Calculated properties

Crystal & Space group & Case & Functional & Remark & Result \\
\hline
GeO & Pca2_1, No. 29 & H substituting for O (H_O), 1 in 16 & DFT (LDA) & - & net spin magnetic moment per cell 1 Bohr magnetons; largest local magnetic moment (spin contribution) 0.392 Bohr magnetons \\
Y4Si3Ge3 & Cm & - & MS2 & doubtful: it includes the strain energy of another functional's geometry & formation enthalpy -0.74 eV per atom \\
ordered Cd0.25Zn0.75Se0.25Te0.75 & R3m, No. 160 & Bi substituting for Te (Bi_Te) (site 3 of 3), 1 in 12 & DFT-PBEsol & - & energy of substitution 1.82 eV \\
titanium nitride (Ti4N) & Cmmm, No. 65 & - & N12-SX & - & calculated E_gap 0.00 eV \\